{"compound": "Hf4SbAs2P", "space_group": "P-6m2", "system": "(11-20) face, t_film = 7.5 Å", "method": "r2SCAN", "work function [eV]": 4.13}
{"compound": "Bi4Sb2SeTe8", "system": "neutral Se_Sb in a sheet, 30-atom host supercell", "method": "LDA", "remark": "doubtful", "work function [eV]": 5.21}
{"compound": "Hf3Pd2In3", "space_group": "P-62m", "system": "(10-10) face, t_film = 19.3 Å", "method": "PBEsol", "work function [eV]": 4.20}
{"compound": "W2Mo", "space_group": "Cmcm", "system": "(001) face, t_film = 4.5 Å", "method": "LDA", "work function [eV]": 4.45}
{"compound": "TiMnFeAl", "space_group": "F-43m", "system": "(110) face, t_film = 4.1 Å", "method": "r2SCAN", "remark": "doubtful", "work function [eV]": 4.18}
{"compound": "CaZnGa3", "system": "(100)-oriented film, ~8 Å thick, outermost Ca replaced by Eu", "method": "PBEsol", "work function [eV]": 3.96}
{"compound": "TaPd8", "space_group": "I4/mmm", "system": "(100) face, t_film = 16.5 Å", "method": "HSE06", "work function [eV]": 4.66}
{"compound": "MnNi2Cu", "space_group": "I4/mmm", "system": "(100) face, t_film = 3.6 Å", "method": "PBEsol", "work function [eV]": 4.74}
{"compound": "Pd6CuAl2", "space_group": "Fmmm", "system": "(100) face, t_film = 4.0 Å", "method": "BLYP", "work function [eV]": 4.57}
{"compound": "Ir2AuSi2", "space_group": "I4/mmm", "system": "(101) surface, 6.9 Å film", "method": "r2SCAN", "work function [eV]": 4.50}
{"compound": "CaCuSn", "space_group": "P4/nmm", "system": "(100) face, t_film = 4.4 Å", "method": "r2SCAN", "work function [eV]": 3.46}
{"compound": "Sc3Cu3SiGe2", "space_group": "P-62m", "system": "(10-10) face, t_film = 5.6 Å", "method": "LDA", "work function [eV]": 3.44}
{"compound": "Y2ScCu3", "space_group": "P4/mmm", "system": "(101) surface, 12.7 Å film", "method": "HSE06", "work function [eV]": 3.28}
{"compound": "Hf5Mn4Ga", "space_group": "P4/mmm", "system": "(110) face, t_film = 6.7 Å", "method": "HSE06", "work function [eV]": 4.32}
{"compound": "Ta3W2Mo", "space_group": "P2/m", "system": "(100) face, t_film = 11.2 Å", "method": "r2SCAN+SOC", "work function [eV]": 3.88}
{"compound": "In2SnTeO8", "space_group": "Cmmm", "system": "(100) face, t_film = 10.0 Å", "method": "mTASK", "work function [eV]": 7.04}
{"compound": "ScPtIn2", "space_group": "Cmcm", "system": "(001) face, t_film = 3.8 Å", "method": "r2SCAN+SOC", "work function [eV]": 4.02}
{"compound": "Zn2Al7", "space_group": "P-31m", "system": "(10-10) face, t_film = 8.5 Å", "method": "PBEsol", "work function [eV]": 3.93}
{"compound": "Ni2Zr3Ge4", "space_group": "C2/m", "system": "(010) face, t_film = 8.0 Å", "method": "HSE06", "work function [eV]": 4.28}
{"compound": "CaHfIr", "space_group": "P4/nmm", "system": "(100) face, t_film = 4.5 Å", "method": "TM", "work function [eV]": 2.71}
{"compound": "Ta2IrAl3", "space_group": "P63/mmc", "system": "(10-10) face, t_film = 8.9 Å", "method": "r2SCAN+D3(BJ)-ATM+SOC", "work function [eV]": 4.02}
{"compound": "LiAg3Ru2O6", "space_group": "C2/m", "system": "(010) face, t_film = 13.3 Å", "method": "r2SCAN", "work function [eV]": 4.88}
{"compound": "CoPt5Ni4", "space_group": "P4/mmm", "system": "(110) surface, 7.6 Å film", "method": "AM05", "work function [eV]": 4.98}
{"compound": "TiTaCu", "space_group": "P4/nmm", "system": "(100) face, t_film = 9.5 Å", "method": "HSEsol", "work function [eV]": 3.57}